Computed values

At the r2SCAN ΔSCF level, Pb$_\text{Si}$ in β-Si$_{3}$N$_{4}$ (charge -2, atom: Pb with 4 N at 2.23 to 2.59 Å, part of the defect) (remark: such values missed their lab check, which had only other elements; the frozen core may make Pb's shifts too large) shows a Pb 4f core-level binding energy shift relative to substitutional Pb on the Si site in charge state 0 of -2.06 eV, an initial-state contribution to the Pb 4f core-level shift relative to substitutional Pb on the Si site in charge state 0 of -2.15 eV and a core-hole screening contribution to the Pb 4f binding-energy shift with respect to substitutional Pb_Si with charge 0 of 0.09 eV.